Calculated properties

r2SCAN meta-GGA gives InAg (#12) (under biaxial strain of +3% in the (001) plane, other dimensions fixed) a DOS within ~0.2 eV of EF of 0.313 states/eV per atom, a Fermi velocity averaged over the Fermi surface of 12.21 10⁵ m/s, an E_strain of 14.77 meV atom⁻¹ and a mean in-plane normal stress in the tension-positive convention of 3.376 GPa.

DFT (PBEsol) predicts that InLiO₂ (#141) (biaxially strained by +2.4% in the (001) plane) has a calculated direct band gap of 2.404 eV.

PBE+D3 gives InB₂P₃ (#146) (under biaxial strain of +2% in the (11-20) plane, other dimensions fixed) a harmonic average of the effective mass of holes over crystal directions of 0.362 m0.

r2SCAN+rVV10 predicts that Pb2BiTaO6 (Amm2) (+2.4% biaxial strain in the (001) plane) has a calculated band gap of 2.07 eV.

MACE-MPA-0 (machine-learned potential) gives B₂NP (#156) (+1% strain applied along the [1-100] axis) a lowest zone-center optical phonon frequency (negative if imaginary) of 268.9 cm⁻¹.

DFT (PBE) gives Al₂Ga₃As₄P (#160) (remark: doubtful) an average ε∞ of 11.65 and a directionally averaged long-wavelength refractive index of 3.414.

DFT-LDA gives SiGe (P3m1) a second-order elastic constant C33 of 188.0 GPa and a second-order elastic constant C44 of 48.13 GPa.

DFT-LDA predicts that PbSiO₄ (#65) has a bulk modulus K of 219 GPa.